DFT results

## amorphous SiO$_2$ with a surface OH density of 4.1 nm⁻², band of the antisymmetric C-H stretch of CH3 bonded to N (mixed with the symmetric C-H stretch of CH3 bonded to C; antisymmetric C-H stretch of CH2 bonded to C and N; the lower in wavenumber of 2 such; one mode per cell) at the reacting site after the step (O)2Hf(NEtMe)2* + H2O → (O)2Hf(NEtMe)(OH)* + HNEtMe (earlier: Hf(NEtMe)4 binds at O-H and loses NEtMe as HNEtMe, then the grafted group loses NEtMe as HNEtMe to another O-H), simulation cell of 1.5 nm²
GGA-PBEsol results
remark: not checked against measurements; one small patch, and a learned potential made the glass; the product may have lower forms
infrared intensity (per cell, field normal to the surface): 5.6 km/mol